Computed values

Compound	Symmetry	Case	Theory	Remark	Result
RuTi	Pm-3m	Mn migration by the vacancy mechanism, on Ti's site, paired with a vacancy of Ti, rich limits set by the pure elements or spontaneous vacancies, ignoring other compounds	DFT-r2SCAN	this method missed its lab check; may not be converged with the cell's size; an upper bound; a lower path may be missing; diffusion in real samples may be far faster	activation energy for diffusion including vacancy formation in the ruthenium-rich limit 5.01 eV; activation energy for diffusion including vacancy formation in the titanium-rich limit 6.71 eV
PtAl<sub>2</sub>	No. 225	tungsten diffusion via vacancies, Al sublattice, paired with V_Al, rich limits at the elemental references or the onset of spontaneous vacancy formation, other compounds not considered	RPBE on r²SCAN geometries	the same calculation in r2SCAN missed its lab check; diffusion in real samples may be far faster	activation energy for diffusion including vacancy formation in the platinum-rich limit 2.33 eV; activation energy for diffusion including vacancy formation in the aluminum-rich limit 3.65 eV
Ni2Al3	P-3m1	K migration by the vacancy mechanism, on Ni's site, paired with a vacancy of Ni, rich limits set by the pure elements or spontaneous vacancies, ignoring other compounds	optB86b-vdW on r²SCAN geometries	the same calculation in r2SCAN missed its lab check; an upper bound; diffusion in real samples may be far faster	activation energy for diffusion including vacancy formation in the nickel-rich limit 2.49 eV; activation energy for diffusion including vacancy formation in the aluminum-rich limit 0.95 eV
IrSi	No. 62	indium diffusion via vacancies, Si sublattice, paired with V_Si, lattice parameters b < a < c, rich limits at the elemental references or the onset of spontaneous vacancy formation, other compounds not considered	optB86b-vdW on r²SCAN geometries	the same calculation in r2SCAN missed its lab check; an upper bound; diffusion in real samples may be far faster	activation energy for diffusion including vacancy formation in the iridium-rich limit 3.22 eV; activation energy for diffusion including vacancy formation in the silicon-rich limit 4.52 eV
Os	No. 194	lithium diffusion via vacancies, Os-site substitutional–vacancy pair, vacancy also on the Os site	optB86b-vdW on r²SCAN geometries	the same calculation in r2SCAN missed its lab check on differences between solutes	intrinsic diffusion activation energy (equilibrium vacancies) 5.76 eV; activation energy of diffusion at a fixed vacancy concentration 2.46 eV
Ta2N	P-31m	Zn migration by the vacancy mechanism, on Ta's site, paired with a vacancy of Ta, rich limits set by the pure elements or spontaneous vacancies, ignoring other compounds	PBEsol on r²SCAN geometries	the same calculation in r2SCAN missed its lab check; diffusion in real samples may be far faster	activation energy for diffusion including vacancy formation in the tantalum-rich limit 6.18 eV; activation energy for diffusion including vacancy formation in the nitrogen-rich limit 4.60 eV
Zr	P63/mmc	Mn migration by the vacancy mechanism, on Zr's site, paired with a vacancy of Zr	RPBE on r²SCAN geometries	the same calculation in r2SCAN missed its lab check on differences between solutes	intrinsic diffusion activation energy (equilibrium vacancies) 2.91 eV; activation energy of diffusion at a fixed vacancy concentration 0.86 eV
Al	No. 225	gallium diffusion via vacancies, Al-site substitutional–vacancy pair, vacancy also on the Al site	optB86b-vdW on r²SCAN geometries	the same calculation in r2SCAN missed its lab check on differences between solutes	intrinsic diffusion activation energy (equilibrium vacancies) 1.02 eV; activation energy of diffusion at a fixed vacancy concentration 0.50 eV
MoP	No. 187	rhenium diffusion via vacancies, Mo sublattice, paired with V_Mo, rich limits at the elemental references or the onset of spontaneous vacancy formation, other compounds not considered	PBEsol on r²SCAN geometries	the same calculation in r2SCAN missed its lab check; diffusion in real samples may be far faster	activation energy for diffusion including vacancy formation in the molybdenum-rich limit 6.40 eV; activation energy for diffusion including vacancy formation in the phosphorus-rich limit 4.88 eV
NbSi<sub>2</sub>	No. 180	indium diffusion via vacancies, Si sublattice, paired with V_Si, rich limits at the elemental references or the onset of spontaneous vacancy formation, other compounds not considered	optB86b-vdW on r²SCAN geometries	the same calculation in r2SCAN missed its lab check; diffusion in real samples may be far faster	activation energy for diffusion including vacancy formation in the niobium-rich limit 2.28 eV; activation energy for diffusion including vacancy formation in the silicon-rich limit 3.08 eV
NiSi<sub>2</sub>	No. 225	copper diffusion via vacancies, Ni sublattice, paired with V_Ni, rich limits at the elemental references or the onset of spontaneous vacancy formation, other compounds not considered	RPBE on r²SCAN geometries	the same calculation in r2SCAN missed its lab check; an upper bound; diffusion in real samples may be far faster	activation energy for diffusion including vacancy formation in the nickel-rich limit 5.03 eV; activation energy for diffusion including vacancy formation in the silicon-rich limit 4.09 eV
Ta2C	P-3m1	Sb migration by the vacancy mechanism, on Ta's site, paired with a vacancy of Ta, rich limits set by the pure elements or spontaneous vacancies, ignoring other compounds	PBEsol on r²SCAN geometries	the same calculation in r2SCAN missed its lab check; diffusion in real samples may be far faster	activation energy for diffusion including vacancy formation in the tantalum-rich limit 8.80 eV; activation energy for diffusion including vacancy formation in the carbon-rich limit 7.80 eV
HfC	No. 225	indium diffusion via vacancies, C sublattice, paired with V_C, rich limits at the elemental references or the onset of spontaneous vacancy formation, other compounds not considered	optB86b-vdW on r²SCAN geometries	the same calculation in r2SCAN missed its lab check; diffusion in real samples may be far faster	activation energy for diffusion including vacancy formation in the hafnium-rich limit 3.54 eV; activation energy for diffusion including vacancy formation in the carbon-rich limit 4.96 eV
OsAl	No. 221	zinc diffusion via vacancies, Os sublattice, paired with V_Os, rich limits at the elemental references or the onset of spontaneous vacancy formation, other compounds not considered	PBEsol on r²SCAN geometries	the same calculation in r2SCAN missed its lab check; an upper bound; diffusion in real samples may be far faster	activation energy for diffusion including vacancy formation in the osmium-rich limit 4.27 eV; activation energy for diffusion including vacancy formation in the aluminum-rich limit 3.56 eV
Ta<sub>2</sub>AlC	No. 194	molybdenum diffusion via vacancies, Al-site substitutional–vacancy pair, vacancy also on the Al site	optB86b-vdW on r²SCAN geometries	the same calculation in r2SCAN missed its lab check; diffusion in real samples may be far faster	E<sub>a</sub> for diffusion, equilibrium c<sub>v</sub>, vs. bulk Al 4.22 eV
V<sub>2</sub>AlC	No. 194	antimony diffusion via vacancies, Al-site substitutional–vacancy pair, vacancy also on the Al site	PBEsol on r²SCAN geometries	the same calculation in r2SCAN missed its lab check; diffusion in real samples may be far faster	E<sub>a</sub> for diffusion, equilibrium c<sub>v</sub>, vs. bulk Al 3.30 eV
IrO2	P42/mnm	Ga migration by the vacancy mechanism, on Ir's site, paired with a vacancy of Ir, rich limits set by the pure elements or spontaneous vacancies, ignoring other compounds	DFT-r2SCAN	this method missed its lab check; diffusion in real samples may be far faster	activation energy for diffusion including vacancy formation in the iridium-rich limit 8.70 eV; activation energy for diffusion including vacancy formation in the oxygen-rich limit 5.84 eV
NbN	P-6m2	Os migration by the vacancy mechanism, on N's site, paired with a vacancy of N, rich limits set by the pure elements or spontaneous vacancies, ignoring other compounds	optB86b-vdW on r²SCAN geometries	the same calculation in r2SCAN missed its lab check; may not be converged with the cell's size; diffusion in real samples may be far faster	activation energy for diffusion including vacancy formation in the niobium-rich limit 3.26 eV; activation energy for diffusion including vacancy formation in the nitrogen-rich limit 5.93 eV
TiC	No. 225	palladium diffusion via vacancies, C sublattice, paired with V_C, rich limits at the elemental references or the onset of spontaneous vacancy formation, other compounds not considered	PBEsol on r²SCAN geometries	the same calculation in r2SCAN missed its lab check; diffusion in real samples may be far faster	activation energy for diffusion including vacancy formation in the titanium-rich limit 2.49 eV; activation energy for diffusion including vacancy formation in the carbon-rich limit 3.16 eV
Pd2Si	P-62m	Nb migration by the vacancy mechanism, on Pd's site, paired with a vacancy of Pd, rich limits set by the pure elements or spontaneous vacancies, ignoring other compounds	DFT-r2SCAN	this method missed its lab check; diffusion in real samples may be far faster	activation energy for diffusion including vacancy formation in the palladium-rich limit 3.26 eV; activation energy for diffusion including vacancy formation in the silicon-rich limit 2.22 eV
Ru<sub>2</sub>Al<sub>3</sub>	No. 139	vanadium diffusion via vacancies, Al sublattice, paired with V_Al, rich limits at the elemental references or the onset of spontaneous vacancy formation, other compounds not considered	RPBE on r²SCAN geometries	the same calculation in r2SCAN missed its lab check; diffusion in real samples may be far faster	activation energy for diffusion including vacancy formation in the ruthenium-rich limit 2.59 eV; activation energy for diffusion including vacancy formation in the aluminum-rich limit 3.71 eV
MoSi<sub>2</sub>	No. 139	iridium diffusion via vacancies, Ir on an Si site next to an Si vacancy, the lowest-energy complex having Ir shifted to Mo's site, μ limits set by elemental references or spontaneous vacancies, other phases excluded	DFT-r2SCAN	this method missed its lab check; may not be converged with the cell's size; an upper bound; diffusion in real samples may be far faster	activation energy for diffusion including vacancy formation in the molybdenum-rich limit 1.70 eV; activation energy for diffusion including vacancy formation in the silicon-rich limit 2.40 eV
ZrC	No. 225	rhodium diffusion via vacancies, C sublattice, paired with V_C, rich limits at the elemental references or the onset of spontaneous vacancy formation, other compounds not considered	DFT-r2SCAN	this method missed its lab check; diffusion in real samples may be far faster	activation energy for diffusion including vacancy formation in the zirconium-rich limit 2.48 eV; activation energy for diffusion including vacancy formation in the carbon-rich limit 3.62 eV
ZrN	No. 225	lanthanum diffusion via vacancies, Zr sublattice, paired with V_Zr, rich limits at the elemental references or the onset of spontaneous vacancy formation, other compounds not considered	DFT-r2SCAN	this method missed its lab check; diffusion in real samples may be far faster	activation energy for diffusion including vacancy formation in the zirconium-rich limit 6.35 eV; activation energy for diffusion including vacancy formation in the nitrogen-rich limit 4.14 eV
Rh	No. 225	antimony diffusion via vacancies, Rh-site substitutional–vacancy pair, vacancy also on the Rh site	optB86b-vdW on r²SCAN geometries	the same calculation in r2SCAN missed its lab check on differences between solutes	intrinsic diffusion activation energy (equilibrium vacancies) 3.53 eV; activation energy of diffusion at a fixed vacancy concentration 1.48 eV
TiSi	Pnma	Nb migration by the vacancy mechanism, on Ti's site, paired with a vacancy of Ti, axes b < c < a, rich limits set by the pure elements or spontaneous vacancies, ignoring other compounds	DFT-r2SCAN	this method missed its lab check; diffusion in real samples may be far faster	activation energy for diffusion including vacancy formation in the titanium-rich limit 7.23 eV; activation energy for diffusion including vacancy formation in the silicon-rich limit 5.62 eV